r2SCAN+rVV10 run on MgSiF6·2H2O in P-1 finished: net magnetic moment = 0.0 μB/atom
r²SCAN run on YLiS2 in Cm finished: formation energy = -2.1 eV/atom
a learned potential, on a structure that the potential relaxed and DFT didn't run on FeBiB2O6 in R-3 finished: volume by a learned potential, on a structure that it relaxed and DFT didn't = 10.64 Å³ per atom, formation energy by a learned potential, on a structure that it relaxed and DFT didn't = -2.103 eV per atom, energy above rivals by a learned potential, on a structure that it relaxed and DFT didn't = 25 meV per atom
r2SCAN+D3 run on TeSe2 in P2 finished: net magnetic moment = 0.0 μB/atom